Rh5SnB2 (Immm); r2SCAN; enthalpy of formation -0.36 eV/atom
cubic Br1 Rh1 S1 (F4̄3m, #216); r2SCAN; enthalpy of formation -0.60 eV/atom
tetragonal Ba1 Cu1 Sn3 (I4mm, #107); r2SCAN; enthalpy of formation -0.42 eV/atom
tetragonal Al2 Mn1 Ni1 Rh2 Ti2 (P4̄m2, #115); r2SCAN; enthalpy of formation -0.77 eV/atom
tetragonal Ca1 Cs1 F1 H2 (P4/mmm, #123); r2SCAN; enthalpy of formation -1.58 eV/atom
hexagonal Cr1 Pt5 (P6̄2m, #189); r2SCAN; enthalpy of formation -0.15 eV/atom
cubic Au1 Sc1 Y1 Zn1 (F4̄3m, #216); r2SCAN; enthalpy of formation -0.62 eV/atom
cubic Bi1 Co1 Se1 (P2₁3, #198); r2SCAN; enthalpy of formation -0.12 eV/atom